First-principles data

Formula  Symmetry  Case  Method  Remark  Result
ordered Zn$_{0.25}$Cd$_{0.75}$S  Cm, no. 8  neutral sulfur antisite on the cadmium site (site 2 of 3), 32-atom supercell, referenced to the pure elements  DFT (PBEsol)  -  defect formation energy 2.8 eV
monoclinic CuF2  P21/c  (010) surface, 7.0 Å film  DFT (PBE)  doubtful  surface energy σ 0.6 J/m^2